Simulation summary

1. AlI2(a) → AlI(a) + I(a) on the Cu(111) facet: optB88-vdW//rev-vdW-DF2 (remark: this method puts whole depositions too far uphill) ΔE_rxn (species adsorbed separately) -0.10 eV
2. the aqueous cleavage of the Y-O bond of YCl2(H2O)-OY(OH)2(H2O) (a cluster model of Y2O3) by acid hydrolysis with H3O⁺, 3 further explicit waters, etchant at 1 mol/L, hydrolysis: ωB97M-V/SMD//B3LYP-D4 (remark: this method missed its lab check; the change with temperature is unreliable; the metal has fewer neighbors than in many solids, so may react far more easily than its film; the metal may hold too few waters; ωB97M-V's barriers on metals are below measured ones; forms with a further bridge, which can be much lower, were left out) Gibbs energy of activation at 80 °C taken as the largest increase from the reactants or any preceding minimum 61.0 kJ/mol, log10 of the Eyring rate constant per bond (s⁻¹) at 80 °C and 1 M etchant 3.8, Gibbs energy of activation at 160 °C taken as the largest increase from the reactants or any preceding minimum 63.8 kJ/mol, log10 of the Eyring rate constant per bond (s⁻¹) at 160 °C and 1 M etchant 5.3
3. wurtzite GaN with substitutional Zn (4.17% of cations) and substitutional O (4.17% of anions), unstressed, one Ga46Zn2N46O2 SQS, +P to −P along the lowest unconstrained path located, 48 f.u. switched: r2SCAN+rVV10 transition-state volume per cation 23.24 Å^3, axial ratio c/a of the saddle-point configuration 1.648, calculated band gap (at the transition state) 2.01 eV
4. oxygen vacancy (V_O) in amorphous indium zinc oxide with In:Zn = 1:1, mean over sites, Fermi level at the conduction band minimum, against ½O2: HSE06 hybrid DFT (remark: a learned potential made the glass; not checked against measurements) formation energy at charge +2 2.55 eV
5. aqueous oxidation of the Si-Sb bond of SiH2(OH)-SbH2 (a cluster model of antimony-doped silicon) by H2O2, stepwise oxidation mechanism, 3 additional explicit waters, etchant concentration 1 mol/L: PBE0-D3(BJ)/SMD//B3LYP-D4 (remark: this method missed its lab check; the change with temperature is unreliable) log10 of the Eyring rate constant per bond (s⁻¹) at 80 °C and 1 M etchant -0.3
6. 2H-MoS2 (P63/mmc), Re on Mo's site: HSE06 hybrid DFT most positive stable charge 1 e, lowest thermodynamically stable charge state 0.00 e
7. bulk GaAs (F-43m) in which 3.7% of the arsenic sites are occupied by tellurium (impurity density 8.1×10²⁰ cm⁻³), periodic dopants in charge state q = 0, undoped lattice parameters from r2SCAN, w/o SOC: HSE06 on r2SCAN geometries (remark: not checked against measurements) Ω_cell × rms electron–dopant matrix element M_kk′ for k and k′ 0.64 Å⁻¹ apart at 0.49 eV from the band edge 21 eV Å³
8. vacuum-separated ZrO2 (010) slab containing 6 cation planes and constructed from the non-centrosymmetric orthorhombic structure (space group Pca2_1), without surface passivation, polar axis along [001]: r2SCAN+rVV10 (remark: not checked against measurements; the k-mesh can miss a band edge) energy from the valence band maximum to the vacuum level (average of both surfaces) 7.38 eV, EA (average of both surfaces) 3.26 eV, calculated band gap (counting any surface states) 4.12 eV